Calculated properties

| compound | system | theory | remark | mean length of the bonds involved in the stretch [Å] |
|---|---|---|---|---|
| alpha-cristobalite SiO₂ (101) surface carrying 4.9 × 10¹⁴ single silanols/cm² | band of the Hf-O stretch of O bonded to Ga and Hf (mixed with the Ga-O stretch of O bonded to Ga and Hf; one mode per cell) at the reacting site after the step Ga-O-H* + HfCl4 → Ga-O-HfCl3* + HCl (earlier: GaMe3 binds at O-H and loses Me as CH4, then H2O replaces the grafted group's Me with OH, releasing CH4 (twice)), supercell cross-section 1.6 nm² | GGA-PBEsol | another conformer than in r2SCAN+rVV10; the product may have lower forms | 1.887 |
| β-Si3N4(0001) with 6.0 NH2 and 6.0 NH per nm² | band of the free N-H stretch of hydrogen-bonded NH2 bonded to Hf and Si (one mode per cell) at the reacting site after the step N-H* + HfBr4 → N-HfBr3* + HBr, 1.5 nm² cell | GGA-PBEsol | the product may have lower forms | 1.032 |